{"formula": "IrNi5", "sg": "P-62m", "case": "at 4 GPa", "xc": "DFT-HSE06", "magnetization M [μB per atom]": 0.8}
{"formula": "PbHgSe2", "sg": "R-3m", "xc": "DFT-HSE06", "remark": "doubtful: it includes the strain energy of another functional's geometry", "energy per atom referenced to the P3m1 structure [meV/atom]": 80.79}
{"formula": "Au2Ni3B2", "sg": "C2/m", "xc": "DFT-r2SCAN", "enthalpy of formation [eV atom⁻¹]": 0.0}
{"formula": "Np3Te4", "sg": "I-43d", "xc": "DFT (LDA)", "enthalpy of formation [eV atom⁻¹]": -0.4}
{"formula": "carbon diselenide (CSe2)", "sg": "P42/mnm", "case": "at 4.5 GPa", "xc": "HSE06+D3", "calculated smallest direct gap [eV]": 2.239}
{"formula": "Ni13Co2", "sg": "C2/m", "xc": "PET-OMat-S (machine-learned potential)", "volume per atom [Å³ per atom]": 11}
{"formula": "TiV2Ga3", "sg": "Cmmm", "xc": "DFT-PBEsol", "volume per atom [Å³ per atom]": 14}
{"formula": "Ba2CoNaN", "sg": "P4/mmm", "xc": "DFT (LDA)", "enthalpy of formation [eV atom⁻¹]": -0.3}
{"formula": "HfZr2PtAu2Al3", "sg": "Amm2", "case": "-4.5% biaxial strain in the (001) plane", "xc": "DFT-r2SCAN", "maximum first-shell Zr–neighbour separation r_max [Å]": 3.698, "ε⊥ (normal to the (001) plane) [%]": 4.775}
{"formula": "ZrSn2S4Se2", "sg": "Cm", "case": "+2.4% [010] uniaxial strain", "xc": "LAK", "electron effective mass [m_0]": 0.78}
{"formula": "TiPtNiMg", "sg": "F-43m", "xc": "BEEF-vdW", "calculated energy gap [eV]": 0.0}
{"formula": "anti-Ruddlesden–Popper Ca4Bi2O", "xc": "SevenNet-0 (machine-learned potential)", "enthalpy of formation [eV atom⁻¹]": -1.5}
{"formula": "Mo5Ni2", "sg": "C2/m", "xc": "DFT-HSE06", "calculated energy gap [eV]": 0.0}
{"formula": "TiBi2RuO6", "sg": "R3", "xc": "DFT-PBEsol", "volume per atom [Å³ per atom]": 12}
{"formula": "Hf3Ni3Ge2Si", "sg": "P-62m", "case": "(10-10) plane strained biaxially by +3.6%, remaining dimensions unchanged", "xc": "MS-B86bl", "calculated energy gap [eV]": 0.0}
{"formula": "WAlSe4", "sg": "C2/m", "xc": "PET-MAD-S 1.6 (machine-learned potential)", "arithmetic mean of the Voigt and Reuss shear moduli [GPa]": 38.39, "Young's modulus (Voigt–Reuss–Hill average) [GPa]": 94.79, "Hill-averaged Poisson ratio": 0.235, "longitudinal sound velocity vl (polycrystalline) [km s⁻¹]": 4.065, "transverse elastic wave velocity in the polycrystal [km s⁻¹]": 2.393, "elastic Debye temperature θD [K]": 282.9}
{"formula": "Cs4K2SbP", "sg": "P-6m2", "case": "+2% [0001] uniaxial strain, lateral dimensions fixed", "xc": "SCAN0", "calculated energy gap [eV]": 1.4}
{"formula": "CuSnGeO5", "sg": "C2/c", "xc": "DFT (LDA)", "remark": "doubtful: it includes the strain energy of another functional's geometry", "enthalpy of formation [eV atom⁻¹]": -1.6}
{"formula": "In5B2N5P2", "sg": "R3m", "xc": "r2SCAN+rVV10", "N(E) within ~0.4 eV of EF [states/eV per atom]": 0.183}
{"formula": "ZnCd3Te4", "sg": "Pm-3m", "xc": "DFT-HSE06", "N(E) within ~0.2 eV of EF [states/eV per atom]": 0.268, "arithmetic mean of the Voigt and Reuss shear moduli [GPa]": 21.42, "Young's modulus (Voigt–Reuss–Hill average) [GPa]": 56.78, "elastic stiffness c11 [GPa]": 87.50, "elastic stiffness c12 [GPa]": 37.46, "elastic stiffness c44 [GPa]": 19.31}
{"formula": "SrZrO3", "sg": "Pnma", "case": "+2.4% uniaxial strain along [100]", "xc": "PET-OMAD-S (machine-learned potential)", "energy relative to the unstrained structure [meV/atom]": 4.803, "applied uniaxial stress (σ > 0 for tension) [GPa]": 4.671}
{"formula": "AlTiTaO6", "sg": "P42nm", "xc": "G0W0+BSE", "EB of the lowest-lying direct exciton [eV]": 0.509, "refractive index n at 589 nm with electron-hole interaction": 2.360}
{"formula": "Nb5W4Co", "sg": "P4/mmm", "case": "(100) biaxial strain, ε = -3%", "xc": "DFT-r2SCAN", "remark": "not the ground state; doubtful", "volume per atom [Å³ per atom]": 16}
{"formula": "ZnMoO3", "sg": "R3c", "xc": "r2SCAN-L", "N(E) within ~0.2 eV of EF [states/eV per atom]": 0.555}
{"formula": "CrNi2", "sg": "Pnma", "xc": "DFT-PBEsol", "enthalpy of formation [eV atom⁻¹]": 0.0}
{"formula": "Fe3N2", "sg": "R-3c", "case": "120° magnetically ordered state", "xc": "AM05", "N(E) within ~0.2 eV of EF [states/eV per atom]": 1.093, "largest local magnetic moment (spin contribution) [μ_B]": 0.569, "total energy with respect to the ferromagnetically initialised state [meV per Fe atom]": 2.434}
{"formula": "TaRuAgO6", "sg": "P312", "xc": "MACE-MPA-0 (machine-learned potential)", "arithmetic mean of the Voigt and Reuss shear moduli [GPa]": 21.97, "Young's modulus (Voigt–Reuss–Hill average) [GPa]": 59.51, "elastic stiffness c11 [GPa]": 169.0, "elastic stiffness c12 [GPa]": 85.30, "elastic stiffness c13 [GPa]": 32.48, "elastic stiffness c33 [GPa]": 66.73}
{"formula": "C10H12N2O8S2", "sg": "P-1", "xc": "AK13", "calculated energy gap [eV]": 3.3}
{"formula": "Mo3Co4Sn2", "sg": "P-3m1", "case": "+2.25% shear deformation between [1-100] and [0001]", "xc": "SCAN+rVV10", "N(E) within ~0.2 eV of EF [states/eV per atom]": 0.497, "DOS spin polarization near EF [%]": 34.93, "largest local magnetic moment (spin contribution) [μ_B]": 1.619}
{"formula": "MnAuLi", "sg": "I4mm", "case": "keeping the MnAuAg lattice", "xc": "DFT-PBEsol", "mean nearest-neighbour (NN) spacing [Å]": 2.726, "mean bond length between the Li site and its 10 nearest neighbours [Å]": 2.792}
{"formula": "yttrium pyrosilicate (Y2Si2O7)", "sg": "Fd-3m", "case": "+1% [110] uniaxial strain", "xc": "SCAN", "remark": "doubtful", "electron effective mass [m_0]": 1.36}
{"formula": "C17H22O5S", "sg": "P1", "xc": "optB86b-vdW", "remark": "doubtful", "hole conductivity effective mass (directional harmonic mean) [m_0]": 7.078}